| formula | symmetry | case | theory | remark | result |
|---|---|---|---|---|---|
| PbZnS<sub>2</sub> (lead zinc sulfide) | P-6m2 | - | r2SCAN+rVV10+SOC | - | formation energy per atom -0.56 eV atom⁻¹ |
| Ti2TaW3 | P3m1 | +0.8% biaxial strain in the (0001) plane | r²SCAN | - | cell length a 4.545 angstrom; unit-cell edge length c 5.544 angstrom; calculated density 13.87 g/cm^3; avg. NN distance r<sub>NN</sub> 2.746 angstrom; distance from tantalum to the closest atom in its first coordination shell 2.749 angstrom; longest Ta bond length in the first coordination shell 3.279 angstrom |
| MgPb<sub>3</sub>Cd<sub>2</sub>O<sub>6</sub> (magnesium lead cadmium oxide) | P4mm | pressure: 3 GPa | rev-vdW-DF2 | - | hole effective mass m<sub>h</sub>* harmonically averaged over directions 1.098 m_e |
| Ge4S5Se3 | Pm | - | PBE+D3(BJ) | - | calculated density 4.647 g/cm^3; avg. NN distance r<sub>NN</sub> 2.450 angstrom; cell length a 6.029 angstrom; cell parameter along the b axis 3.488 angstrom; unit-cell edge length c 11.69 angstrom; conventional-cell β 90.50 ° |
| ordered GeS<sub>0.5</sub>Te<sub>0.5</sub> | Cm | +1.2% uniaxial strain parallel to [100] | PBE | doubtful | hole effective mass m<sub>h</sub>* harmonically averaged over directions 0.281 m_e |
| HfWCo<sub>2</sub>Si<sub>2</sub> (hafnium tungsten cobalt silicide) | Pmc2<sub>1</sub> | - | SevenNet-0 (machine-learned potential) | - | volume per atom 13.6 Å^3/atom |
| Ga<sub>2</sub>AlSb<sub>3</sub> (gallium aluminum antimonide) | P3m1 | - | PBE | - | isotropic shear modulus μ (Hill approximation) 27.91 GPa; polycrystalline Young's modulus (Hill) 69.33 GPa; c<sub>11</sub> 86.01 GPa; c<sub>12</sub> 26.24 GPa; c<sub>13</sub> 20.72 GPa; c<sub>33</sub> 95.61 GPa |
| alpha-germanium selenide | Pnma | -4.5% [001] uniaxial strain, lateral dimensions fixed | rev-vdW-DF2 | - | avg. NN distance r<sub>NN</sub> 2.579 angstrom; distance from germanium to the closest atom in its first coordination shell 2.579 angstrom; longest Ge bond length in the first coordination shell 2.615 angstrom |
| Zr<sub>4</sub>NiP (zirconium nickel phosphide) | P4/mcc | - | PBE | - | calculated E<sub>CBM</sub> − E<sub>VBM</sub> over the mesh k-points only (may exceed the true E<sub>g</sub>, taken as 0 if below 0.1 eV) 0.00 eV |
| ordered Mg<sub>0.5</sub>Cd<sub>0.5</sub> | P3m1 | +4.5% equibiaxial strain in (0001) | MS2 | doubtful: the k-mesh, or the interpolation on it, may be too coarse | density of electronic states g(E) within roughly 0.2 eV on either side of the Fermi level 0.398 states/eV per atom |
| Pb<sub>3</sub>ZrHf<sub>2</sub>O<sub>9</sub> (lead zirconium hafnium oxide) | Cmm2 | - | PBE+rVV10L | doubtful: it includes the strain energy of another functional's geometry | formation energy per atom -2.61 eV atom⁻¹ |
| ordered Mg<sub>0.25</sub>Zn<sub>0.75</sub>O | P3m1 | +2% uniaxial strain parallel to [0001] | GLLB-SC | - | conduction-band effective mass 0.30 m_e |